Q: What does HSE06 give for an O vacancy with Mg in place of Hf beside it near the interface of monoclinic HfO2(001) on amorphous SiO2 (0.7 Å inside the m-HfO2 layer, measured from interface 1) (remark: one site in one model; shallow levels aren't counted)?
A: The stable charge with the Fermi level at the VBM of monoclinic HfO2 is 0.00 e and the stable charge with the Fermi level at the CBM of monoclinic HfO2 is -1 e.